Simulation summary

MnFeCo2Ni4 (Pmm2), +1.5% biaxial strain in the (001) plane by MEAM (force field) → strain energy per atom 3.769 meV/atom, average in-plane stress (tensile positive) 3.491 GPa